Simulation summary

compound	space group	functional	bulk modulus [GPa]
CaLaAgSb2	Cmc21	DFT (r2SCAN)	46